F-43m AlAs(110) on P63/mmc InGaO3(11-20)
functional: r2SCAN+rVV10 with HSE06 band edges
valence offset (film less substrate): 2.83 eV
conduction offset (film less substrate): 1.51 eV

P63/mmc Ti3Al(0001) on R-3m Bi(0001)
functional: r2SCAN+rVV10
work of separation: 1.54 J/m²
shortest distance across: 2.78 Å
contact potential: 0.00649 eV

P6_3/mmc WS2(0001)/Fd-3m Si(110) interface, fit 3
functional: r2SCAN+rVV10
work of separation: 0.272 J/m²
shortest distance across: 3.01 Å
interface dipole: -0.0837 eV

Fddd Ag2SO4(011) on F-43m InP(110)
functional: r2SCAN+rVV10
work of separation: 1.16 J/m²
shortest distance across: 2.19 Å
interface dipole: -0.0620 eV

Fm-3m Cu(111)/I4/mmm RbAgO(110) interface
functional: r2SCAN+rVV10
remark: this method failed a lab check: work of separation
work of separation: 0.689 J/m²

MoSeTe on Mo0.5W0.5Se2
functional: r2SCAN+rVV10
binding energy: 17.5 meV/Å²
spacing: 3.74 Å
interface dipole: -0.0828 eV

Fm-3m SrO(100)/P4_12_12 SiO2(001) interface
functional: r2SCAN+rVV10
shortest distance across: 1.69 Å
interface dipole: -4.65 eV

Zn0.1875Cd0.8125Se/Hg0.5Mg0.5Se on Zn0.125Cd0.875Se(001)
functional: HSE06 + SOC
electron barrier from the first layer into the second: -0.133 eV
hole barrier from the first layer into the second: 0.0479 eV
calculated first layer's gap: 1.48 eV
calculated second layer's gap: 1.39 eV